{"compound": "P21/m HfS3(001) on R-3c Al2O3(01-12)", "method": "r2SCAN+rVV10", "interface separation energy [J/m^2]": 0.396, "smallest cross-interface atomic separation [Å]": 2.91, "dipole potential step across the interface [eV]": -0.490}